First-principles data

HSE06 gives a Cl(Te) center in cobalt monotelluride [P4/nmm, tetragonal] (1 in 16) a N(E) within ~0.4 eV of E_F of 0.544 states/eV per atom. PBEsol+SOC predicts that a Si(Ge) center (9-fold site) in LaRh6Ge4 [P-6m2, hexagonal] (8.33% Si) has a N(E) within ~0.4 eV of E_F of 0.412 states/eV per atom. SOGGA predicts that a neutral Y(Sr) center in SrLaY2Co [P4/mmm, tetragonal] (30-atom cell) has a N(E) within ~0.4 eV of E_F of 1.278 states/eV per atom. r2SCAN gives Sc3Zn8Al [R3m, rhombohedral] a N(E) within ~0.4 eV of E_F of 0.598 states/eV per atom.